YScAlN3 (P3m1)
functional: PET-OMAD-S (machine-learned potential)
formation energy: -1.64 eV atom⁻¹